First-principles data

reactant complex of the gas-phase ligand exchange Cu(hfac)(vtms) + AlH3 → CuH(vtms) + AlH2(hfac), singlet; hfac: hexafluoroacetylacetonate, vtms: vinyltrimethylsilane, SiC5H12 | PBE0-D3(BJ)//ωB97X-D3(BJ) (remark: not checked against measurements) | H − H(separated reactants) at 298 K: -69.7 kJ mol⁻¹
CH3N(C)CH2CH2NCH2/NiAl(110) with mixed Al/Ni termination | rev-vdW-DF2 | Bader charge on the adsorbate (net): -1.69 e | adsorption-induced work function change at a coverage of one adsorbate per 0.94 nm²: -1.30 eV | upper end of the adsorbate's harmonic vibrational spectrum: 3022 cm-1
aqueous-phase H2O2 oxidation of the Ge-H bond in GeF3-H, 3 further explicit waters, etchant at 1 mol/L, multistep oxidation | DLPNO-CCSD(T)/CBS//B3LYP-D4 plus ωB97M-V/SMD solvation (remark: this method missed its lab check; ωB97M-V's barriers for Ge and SiGe are far above those from measured etch rates) | largest free energy barrier at 25 °C measured from the reactants or any preceding minimum: 125.3 kJ mol⁻¹ | log10 k (Eyring, per bond, k in s⁻¹, 25 °C, 1 M etchant): -9.2
OH/NH-covered β-Si3N4(0001), with 6.0 OH nm⁻² and 6.0 NH nm⁻², reaction [C4H12NSi]* + Ru(tmm)(CO)3 → [C4H12NSi]Ru(tmm)(CO)2* + CO (Ru(tmm)(CO)3 = tricarbonyl(trimethylenemethane)ruthenium) at a full inhibitor layer of bis(dimethylamino)dimethylsilane (bound by SiMe2(NMe2)2 + H* → SiC4H12N* + C2H7N; 2.0 per nm²), less one molecule per cell,, 1.50 nm² cell, gas at 10 Pa | transition-state theory on HSE06-D3(BJ)//r2SCAN+rVV10 (remark: not checked against measurements; an unconfirmed saddle; the slab has a lower form; with estimated vibrations) | log10 of the rate constant from the adsorbed state in s⁻¹ at 250 °C: -11.7
HfCl4 on 1 ML F-capped Si(111) (one F atop each top Si), coverage 0.87 per nm², reacted: split into HfFCl3 (with F from the surface, on F) and Cl (on Si), 1 Hf-Cl bond opened | HSE06-D3//r2SCAN+rVV10 (remark: not checked against measurements; an idealized termination; other products may be lower) | ΔE_ads, reactive, from the gas phase (exothermic < 0): -0.55 eV
wurtzite AlN (space group P63mc), S migration by the interstitial mechanism, path: the lowest for long-range travel, charge 0 | r²SCAN (remark: not checked against measurements) | lowest eigenvalue of the saddle-point elastic dipole tensor relative to the orientation-averaged ground state (positive for lattice expansion): -4.7 eV | intermediate principal value of the saddle-point elastic dipole tensor relative to the orientation-averaged ground state (positive = expansive): -2.2 eV | max. principal value of the migration dipole tensor, transition state minus orientational average of the ground state (> 0 for expansion): 10.1 eV
gas-phase reaction AlH3(AsH3) → AlH3 + AsH3 | a collision-limit estimate on r2SCAN-D4//PBE0-D3(BJ) (remark: not checked against measurements) | log10 of the upper limit to the high-pressure-limit rate constant (s⁻¹) at 200 °C: 10.5 | log10 of the upper limit to the high-pressure-limit rate constant (s⁻¹) at 300 °C: 11.5 | log10 of the upper limit to the high-pressure-limit rate constant (s⁻¹) at 400 °C: 12.1
aqueous conversion of [Fe(C2H6O2)(H2O)4]³⁺ (octahedral, sextet, ligand bound by 2 alcohol OH, protonated at coordinated alcohol O ×2) to [Fe(C2H6O2)(H2O)6]³⁺ (pentagonal bipyramidal, sextet, ligand bound by 1 alcohol OH, protonated at alcohol O and coordinated alcohol O), balanced by liquid water; ligand, in any protonation state: ethylene glycol | r2SCAN-D4/SMD//B3LYP-D4 with no outer waters (remark: not checked against measurements) | Gibbs energy change under standard-state conditions at 25 °C: 21.7 kJ mol⁻¹